rev-vdW-DF2 run on clean Ta(110), ordered monolayer of the thiol C12H10S (R-SH → RS* + ½ H2, R = biphenyl-4-yl) (remark: this kind of calculation missed its lab check; at one density or more, a packing with broken molecules is lower, so the layer may not last) finished: packing density with the lowest energy per molecule among 3.72, 4.35 and 5.21 = 3.72 molecules/nm²
rev-vdW-DF2 run on bare WC(0001), ending in W, ordered monolayer of the amine C10H6F17N (R-NH2 → RNH2*, R = 1H,1H,2H,2H-perfluorodecyl) (remark: this kind of calculation missed its lab check) finished: packing density with the lowest energy per molecule among 2.28, 2.73 and 3.42 = 3.42 molecules/nm²
r²SCAN+rVV10 on rev-vdW-DF2 geometries run on bare tetragonal SrTiO3(001), SrO-ended, ordered monolayer of the phosphonic acid C18H39O3P (R-PO(OH)2 → RPO3H* + H*, R = octadecyl, H* on a surface anion) (remark: this kind of calculation missed its lab check; at one density or more, protons moved, so the layer isn't quite the equation's product; at one density or more, includes a rearrangement of the surface) finished: packing density with the lowest energy per molecule among 2.2, 3.3 and 4.95 = 2.20 molecules/nm²
rev-vdW-DF2 run on clean TiC(100) surface, ordered monolayer of the carboxylic acid C13H26O2 (R-COOH → RCOO* + ½ H2, R = dodecyl) (remark: this kind of calculation missed its lab check) finished: packing density with the lowest energy per molecule among 3.57, 4.29 and 5.36 = 4.29 molecules/nm²
BEEF-vdW on rev-vdW-DF2 geometries run on bare Pd(111), ordered monolayer of the phosphonic acid C4H11O3P (R-PO(OH)2 → RPO3H* + ½ H2, R = butyl) (remark: this kind of calculation missed its lab check; r2SCAN+rVV10's magnetism here may be an artefact) finished: packing density with the lowest energy per molecule among 3.81, 4.36 and 5.09 = 3.81 molecules/nm²
BEEF-vdW on rev-vdW-DF2 geometries run on clean Au(111), ordered monolayer of the carboxylic acid C3H6O2 (R-COOH → RCOO* + ½ H2, R = ethyl) (remark: this kind of calculation missed its lab check; without the herringbone reconstruction) finished: packing density with the lowest energy per molecule among 3.92, 4.58 and 5.49 = 4.58 molecules/nm²
r²SCAN+rVV10 on rev-vdW-DF2 geometries run on clean Re(0001), ordered monolayer of the phosphonic acid C6H7O3P (R-PO(OH)2 → RPO3H* + ½ H2, R = phenyl) (remark: this kind of calculation missed its lab check) finished: packing density with the lowest energy per molecule among 3.81, 4.36 and 5.08 = 5.08 molecules/nm²
BEEF-vdW on rev-vdW-DF2 geometries run on clean Pt(111), ordered monolayer of the carboxylic acid C5H10O2 (R-COOH → RCOO* + ½ H2, R = butyl) (remark: this kind of calculation missed its lab check) finished: packing density with the lowest energy per molecule among 3.75, 4.28 and 5 = 4.28 molecules/nm²
rev-vdW-DF2 run on clean Nb(110), ordered monolayer of the carboxylic acid C11H5F17O2 (R-COOH → RCOO* + ½ H2, R = 1H,1H,2H,2H-perfluorodecyl) (remark: this kind of calculation missed its lab check; at one density or more, a carboxylate has bent over, and binds through its carbon too) finished: packing density with the lowest energy per molecule among 2.61, 3.26 and 3.72 = 3.26 molecules/nm²
rev-vdW-DF2 run on bare NiAl(110), ordered monolayer of the phosphonic acid C4H11O3P (R-PO(OH)2 → RPO3* + H2, R = butyl) (remark: this kind of calculation missed its lab check; at one density or more, the molecules pull a cation off the surface, and may etch it) finished: packing density with the lower energy per molecule (3.46 vs. 4.33) = 3.46 molecules/nm²
rev-vdW-DF2 run on clean Al(111), ordered monolayer of the phosphonic acid C11H25O4P (R-PO(OH)2 → RPO3H* + ½ H2, R = 11-hydroxyundecyl) (remark: this kind of calculation missed its lab check) finished: packing density with the lowest energy per molecule among 3.63, 4.15 and 4.84 = 4.15 molecules/nm²
rev-vdW-DF2 run on clean Cu(100), ordered monolayer of the carboxylic acid C13H10O2 (R-COOH → RCOO* + ½ H2, R = biphenyl-4-yl) (remark: this kind of calculation missed its lab check) finished: packing density with the lowest energy per molecule among 3.94, 4.51 and 5.26 = 4.51 molecules/nm²
r²SCAN+rVV10 on rev-vdW-DF2 geometries run on clean Ag(111), ordered monolayer of the alkyne C14H26 (R-C≡CH → RCC* + ½ H2, R = dodecyl) (remark: this kind of calculation missed its lab check) finished: packing density with the lowest energy per molecule among 3.97, 4.63 and 5.56 = 4.63 molecules/nm²
rev-vdW-DF2 run on Ge(111) surface whose outermost atoms are each bonded to one terminal H, ordered monolayer of the alkyne C14H26 (Ge-H* + R-C≡CH → Ge-CH=CHR*, R = dodecyl) (remark: this kind of calculation missed its lab check) finished: packing density with the lower energy per molecule (3.61 vs. 4.81) = 4.81 molecules/nm²
rev-vdW-DF2 run on clean RuAl(110) surface, ordered monolayer of the carboxylic acid C3H6O2 (R-COOH → RCOO* + ½ H2, R = ethyl) (remark: this kind of calculation missed its lab check; r2SCAN+rVV10's magnetism here may be an artefact) finished: packing density with the lowest energy per molecule among 3.19, 3.99 and 5.32 = 5.32 molecules/nm²
BEEF-vdW on rev-vdW-DF2 geometries run on uncoated wurtzite-phase ZnO (10-10), ordered monolayer of the carboxylic acid C7H6O2 (R-COOH → RCOO* + H*, R = phenyl, H* on a surface anion) (remark: this kind of calculation missed its lab check) finished: packing density with the lowest energy per molecule among 2.39, 2.98 and 3.98 = 2.98 molecules/nm²
BEEF-vdW on rev-vdW-DF2 geometries run on bare W(110), ordered monolayer of the carboxylic acid C19H38O2 (R-COOH → RCOO* + ½ H2, R = octadecyl) (remark: this kind of calculation missed its lab check; at one density or more, a carboxylate has bent over, and binds through its carbon too) finished: packing density with the lowest energy per molecule among 3.54, 4.04 and 4.72 = 3.54 molecules/nm²
rev-vdW-DF2 run on clean Ti(0001), ordered monolayer of the thiol C12H26S (R-SH → RS* + ½ H2, R = dodecyl) (remark: this kind of calculation missed its lab check; r2SCAN+rVV10's magnetism here may be an artefact; at one density or more, without spin, though the layer may be magnetic) finished: packing density with the lowest energy per molecule among 3.85, 4.49 and 5.39 = 3.85 molecules/nm²
optB88-vdW on rev-vdW-DF2 geometries run on clean GaN(10-10) surface, ordered monolayer of the phosphonic acid C12H27O3P (R-PO(OH)2 → RPO3H* + H*, R = dodecyl, H* on a surface anion) (remark: this kind of calculation missed its lab check; at one density or more, protons moved, so the layer isn't quite the equation's product) finished: packing density with the lowest energy per molecule among 2.43, 3.04 and 4.06 = 3.04 molecules/nm²
BEEF-vdW on rev-vdW-DF2 geometries run on bare rutile SnO2(110), ordered monolayer of the sulfonic acid C4H10O3S (R-SO3H → RSO3* + H*, R = butyl, H* on a surface anion) (remark: this kind of calculation missed its lab check; sensitive to the slab's thickness; at one density or more, not every molecule is bonded to the surface) finished: packing density with the lowest energy per molecule among 2.33, 3.11 and 4.66 = 2.33 molecules/nm²
BEEF-vdW on rev-vdW-DF2 geometries run on H-terminated (111) face of diamond, one H on every top C atom, ordered monolayer of the alkene C6H12 (C-H* + R-CH=CH2 → C-CH2CH2R*, R = butyl) (remark: this kind of calculation missed its lab check) finished: packing density with the lowest energy per molecule among 3.65, 4.56 and 5.21 = 4.56 molecules/nm²
r²SCAN+rVV10 on rev-vdW-DF2 geometries run on clean Rh(111), ordered monolayer of the phosphonic acid C10H6F17O3P (R-PO(OH)2 → RPO3H* + ½ H2, R = 1H,1H,2H,2H-perfluorodecyl) (remark: this kind of calculation missed its lab check) finished: packing density with the lowest energy per molecule among 2.3, 2.68 and 3.22 = 3.22 molecules/nm²
r²SCAN+rVV10 on rev-vdW-DF2 geometries run on clean AlN(10-10) surface, ordered monolayer of C6H6O (R-OH → RO* + H*, R = phenyl, H* on a surface anion) (remark: this kind of calculation missed its lab check) finished: packing density with the lowest energy per molecule among 2.59, 3.24 and 4.32 = 3.24 molecules/nm²
optB88-vdW on rev-vdW-DF2 geometries run on clean RuO2(110) surface, ordered monolayer of the phosphonic acid C18H39O3P (R-PO(OH)2 → RPO3H* + H*, R = octadecyl, H* on a surface anion) (remark: this kind of calculation missed its lab check; r2SCAN+rVV10's magnetism here may be an artefact; at one density or more, not every molecule is bonded to the surface; at one density or more, protons moved, so the layer isn't quite the equation's product; at one density or more, without spin, though the layer may be magnetic; at one density or more, a proton has passed between the heads, so the equation gives their average form) finished: packing density with the lowest energy per molecule among 2.55, 3.4 and 5.1 = 2.55 molecules/nm²